compound  system  method  remark  result
the reaction Cu(dmap)2* → Cu(CH3N(CH3)CH2C(CH3)O)(dmap)* + H* on Al-terminated θ-CuAl2(001) precovered with 5.5 C2H5 per nm²  1.83 nm² cell, dmap: 1-dimethylamino-2-propoxide  rev-vdW-DF2  the surface itself rearranges; the layer rearranges into a higher form than its reference, and a lower one may exist  C-H distance in the transition state (breaking bond) 2.34 Å; magnitude of the transition state's imaginary frequency (rigid slab) 235 cm-1; net Bader charge on the adsorbate in the transition state -2.74 e; zero-point correction to the forward barrier -0.23 eV
Rh(CH₂CHCH₂)(CO)₂* dissociation to Rh(CH₂CHCH)(CO)₂* + H* on CO/Rh(211) with 7.5 CO species/nm²  surface cell area 1.07 nm²  rev-vdW-DF2  the barrier may be too high, as the path starts above the reactants' lowest state; the layer rearranges into a higher form than its reference, and a lower one may exist  C-H distance in the transition state (breaking bond) 1.62 Å; magnitude of the transition state's imaginary frequency (rigid slab) 736 cm-1; net Bader charge on the adsorbate in the transition state 0.02 e; zero-point correction to the forward barrier -0.14 eV
the reaction Ru(dmpd)2* → Ru(CH3C(CH)CHC(CH2)CH3)(dmpd)* + H* on Ru(10-15) precovered with 5.9 NH per nm²  1.69 nm² cell, dmpd: 2,4-dimethylpentadienyl  rev-vdW-DF2  the layer rearranges into a higher form than its reference, and a lower one may exist; the search may have missed a lower arrangement of the layer  C-H distance in the transition state (breaking bond) 1.36 Å; magnitude of the transition state's imaginary frequency (rigid slab) 153 cm-1; net Bader charge on the adsorbate in the transition state -0.91 e; zero-point correction to the forward barrier -0.13 eV
the reaction cyclo[C(CH3)CH2CH2CH2CH]* → cyclo[C(CH3)CH2CH2CHCH]* + H* on Ir(100)  -  rev-vdW-DF2  -  C-H distance in the transition state (breaking bond) 1.49 Å; magnitude of the transition state's imaginary frequency (rigid slab) 769 cm-1; net Bader charge on the adsorbate in the transition state 0.00 e; zero-point correction to the forward barrier -0.11 eV
decomposition of chemisorbed or physisorbed CH₃CHNHCH₃ to surface-bound CH₃CNHCH₃ and H on Co/Si-terminated CoSi₂(110)  -  rev-vdW-DF2  -  C-H distance in the transition state (breaking bond) 1.64 Å; magnitude of the transition state's imaginary frequency (rigid slab) 738 cm-1; net Bader charge on the adsorbate in the transition state -0.83 e; zero-point correction to the forward barrier -0.17 eV
the reaction MoCp2Cl2* → Mo(cyclo[CCHCHCHCH])CpCl2* + H* on Mo(110) precovered with 11.4 H per nm²  1.75 nm² cell  rev-vdW-DF2  -  C-H distance in the transition state (breaking bond) 1.41 Å; magnitude of the transition state's imaginary frequency (rigid slab) 912 cm-1; net Bader charge on the adsorbate in the transition state -1.09 e; zero-point correction to the forward barrier -0.23 eV
cyclo[CCCHCHCHCH]* → cyclo[CCCCHCHCH]* + H* on the Si/Ti-terminated C54-TiSi₂(131) surface (axes a < b < c)  -  rev-vdW-DF2  -  C-H distance in the transition state (breaking bond) 1.82 Å; magnitude of the transition state's imaginary frequency (rigid slab) 628 cm-1; net Bader charge on the adsorbate in the transition state -2.52 e; zero-point correction to the forward barrier -0.18 eV
the reaction Co(Me-amd)2* → Co(CH3NC(CH3)NCH2)(Me-amd)* + H* on Co/Si-terminated CoSi(100) precovered with 5.1 CH3 per nm²  1.56 nm² cell, Me-amd: N,N'-dimethylacetamidinate  rev-vdW-DF2  -  C-H distance in the transition state (breaking bond) 1.74 Å; magnitude of the transition state's imaginary frequency (rigid slab) 616 cm-1; net Bader charge on the adsorbate in the transition state -1.01 e; zero-point correction to the forward barrier -0.19 eV
the reaction CHCHCHCHCH* → CHCHCHCHC* + H* on Pt(111)  -  rev-vdW-DF2  -  C-H distance in the transition state (breaking bond) 1.50 Å; magnitude of the transition state's imaginary frequency (rigid slab) 779 cm-1; net Bader charge on the adsorbate in the transition state -0.12 e; zero-point correction to the forward barrier -0.13 eV
reaction Ni(Me-amd)2* → Ni(CH3NC(CH3)NCH2)(Me-amd)* + H* on Ni/Si-terminated NiSi(111) precovered with 2.6 Si per nm²  1.54 nm² cell, Me-amd: N,N'-dimethylacetamidinate  rev-vdW-DF2  the saddle has no imaginary mode on a rigid slab; DFT didn't follow the whole path  C-H distance in the transition state (breaking bond) 2.26 Å; net Bader charge on the adsorbate in the transition state -0.77 e; zero-point correction to the forward barrier -0.22 eV
the reaction Ni(iPr-amd)2* → Ni(CH3CH(CH3)NC(CH3)NC(CH3)CH3)(iPr-amd)* + H* on Al/Ni-terminated NiAl(110) precovered with 12.2 Al per nm²  1.64 nm² cell, iPr-amd: N,N'-diisopropylacetamidinate  rev-vdW-DF2  the surface itself rearranges  C-H distance in the transition state (breaking bond) 1.88 Å; magnitude of the transition state's imaginary frequency (rigid slab) 330 cm-1; net Bader charge on the adsorbate in the transition state -2.90 e; zero-point correction to the forward barrier -0.19 eV